DFT results

compound  space group  theory  remark  net spin moment [μ_B/atom]
RbCoBr3  #140  r2SCAN+rVV10  -  0.00
ordered CsHg0.5Cd0.5F3  #225  r2SCAN+rVV10  -  0.00
Ti4TaP5  #166  r²SCAN  -  0.00
RbMn2P2H  C2/m  r²SCAN  -  0.00
Eu2NbMoN4  P2/m  PBE  -  1.56
LiCuCrF6  #5  r2SCAN+U  -  0.22
TlPbF3  #161  r2SCAN+rVV10  -  0.00
CaRu2Ge2  #139  r²SCAN  -  0.00
SrRh  #63  PBE  -  0.00
TlTaO3  #160  r²SCAN  -  0.00
BaAu2SiSe4  #23  r2SCAN+rVV10  -  0.00
corundum-type Ti2O3  R-3c  r²SCAN  -  0.00
Li2IrH7  #111  r2SCAN+D4  -  0.00
HfClF3  #12  HSE06  -  0.00
Y2ZnS4  #227  HSE06  -  0.00
VCrAs2  P4/mmm  r²SCAN  -  1.25
Cs2MnO3  Imma  r2SCAN+U  -  0.00
Ni2SnSb  P-6m2  r²SCAN  -  0.00
CaTaF7  #44  HSE06  -  0.00
Re3Pt  #194  PBE  -  0.00
CsAu3S2  #164  r2SCAN+rVV10  -  0.00
AgAsP2S6  #163  r2SCAN+rVV10  -  0.00
BaYbCdSb2  #36  r²SCAN  -  0.00
La2Cr2As2O3  #139  r²SCAN  -  0.00
Mo6ReMn  #139  r²SCAN  -  0.28
La2Ni3Rh  R-3m  PBE  -  0.00
Ti6MoIr  #200  r²SCAN  -  0.00
K2Zr(BO3)2  #166  r2SCAN+rVV10  -  0.00
CaEuN  #160  r2SCAN+rVV10  the magnetic order is undecided  0.00
YGaF6  #225  r²SCAN  -  0.00
CaTi2N2Cl4  #12  r2SCAN+rVV10  -  0.00
Ca2Cu2In  Immm  r²SCAN  -  0.00